Calculated properties

BaGa₄Ge₃ in P4/mmm by DFT-r2SCAN -> calculated Eg 0.00 eV